| crystal | symmetry | system | theory | remark | result | expt. |
|---|---|---|---|---|---|---|
| (112̄0)-oriented KScSe₂ surface | R3m | 9.8 Å slab | HSE12s | - | ionization potential 4.86 eV | - |
| OsHCl₆ | C2/m | Ir-on-Os substitution (Ir_Os), substituted fraction x = 1/4 | DFT-LDA | doubtful: it includes the strain energy of another functional's geometry | substitution energy 0.16 eV | - |
| ilmenite NiTiO3 | R-3 | Ru substituting for Ni, 1 in 8 | r2SCAN meta-GGA | not the ground state | net spin moment of the cell 14 μB; largest spin moment on one atom 1.655 μB | - |
| La4Ag2O | I4/mmm | - | DFT (PBEsol) | - | elastic constant C33 99.13 GPa; elastic constant C44 12.08 GPa; Poisson's ratio (Hill average) 0.363; longitudinal speed of sound in a polycrystal 3.591 km/s; transverse speed of sound in a polycrystal 1.665 km/s; elastic Debye temperature 187.5 K | - |
| MgZnGa4O8 | C2/m | - | r2SCAN+rVV10 | - | calculated widest gap near the Fermi level 2.381 eV; calculated gap between filled and empty levels 2.381 eV | Zn0.5Mg0.5Ga2O4 (alloy, spinel, Fd-3m): optical gap = 4.75 eV (single crystal, optical absorption) |
| Hf₃N | R3̄c | - | MVS | - | density of states within about 0.2 eV of the Fermi level 0.544 states/eV per atom | - |
| CaCoSb2 | P4/nmm | - | vdW-DF | doubtful: it includes the strain energy of another functional's geometry | formation energy -0.39 eV/atom | - |
| Ta₃GeSi₅ | - | (001) film, approximately 13 Å in thickness, {0001}-oriented in the parent hexagonal frame, gallium in place of the outermost silicon | r2SCAN+rVV10 | - | work function 4.14 eV | - |
| (100)-oriented Cd₄MnS₄Se surface | I4̄ | 9.2 Å slab | DFT (PBEsol) | - | magnetic moment 0.50 μB/atom | - |
| Ni3Te2Se4 | C2/m | (010) surface, 7.3 Å film | DFT-LDA | - | density of states within about 0.2 eV of the Fermi level 0.578 states/eV per atom | - |
| (100)-oriented Cu₈In surface | I4/mmm | 7.8 Å slab | r2SCAN meta-GGA | - | mean distance to the nearest neighbour 2.451 Å; distance between the film's outermost nuclei 6.271 Å; shortest distance between two atoms 2.367 Å | - |
| Bi₄Sb₂Se₄Te₅ | Cm | sheet, 1-layer | HSEsol | doubtful | ionization potential 5.61 eV | - |